We ran r2SCAN on r2SCAN+rVV10 geometries on the reaction Ge-Se + NH3 → Ge-NH2 + H-Se of one molecule with one Ge-Se bond in GeSe2 with an amorphous structure (for one representative 2.38 Å Ge–Se bond, attacked Ge coordinated by 4 Se, leaving Se by 2 Ge, Ge–Se–Ge angle 80°) (remark: barely checked against measurements; a learned potential made the glass; probably about 0.2 eV too low, to judge by coupled cluster on molecules; a higher saddle may lie on the way) and found that its transition-state energy (relative to the free gas and the empty glass) is 1.22 eV and its activation barrier (from the molecule's lowest state beside the bond) is 1.53 eV.
When SiH2Cl2* → SiHCl2* + H* on Ni/Si-terminated NiSi(111) with 1.9 Me-amd per nm² (1.54 nm² cell, Me-amd: N,N'-dimethylacetamidinate) is calculated with RPBE//rev-vdW-DF2 (remark: the barrier may be too high, as the path starts above the reactants' lowest state; the layer rearranges into a higher form than its reference, and a lower one may exist; the search may have missed a lower arrangement of the layer; the saddle is mainly another motion than the bond's breaking), the energy of the transition state relative to the gas-phase reactant is 0.20 eV.
We ran r2SCAN on TiAl in P4/mmm (L10 phase, relaxed tension in the [101] direction) (remark: run without spin, though a magnetic state lies lower at the highest stress) and found that its transverse strain (along [010], at 13.8% tensile strain) is -9.1 %, its transverse strain (along [010], at 15% tensile strain) is -10.1 % and its transverse strain (along [010], at 17.5% tensile strain) is -13.0 %.
When an O atom (bonded to 2 Ga and 2 Zn; 3.49 Å from the defect) at an O vacancy holding two H (charge +2; as one H on metal and a hydroxyl; the missing O was bonded to 2 Ga and 2 Zn; nearest metals Ga at 1.7 Å, Ga at 2.3 Å, Zn at 2.4 Å, Zn at 2.5 Å and Ga at 3.5 Å) in amorphous gallium zinc oxide with an atomic Ga:Zn ratio of 2:1 is calculated with HSE06 on r2SCAN geometries (remark: such values missed their lab check; a learned potential made the glass), the quadrupole coupling C_Q of ¹⁷O is 3.66 MHz.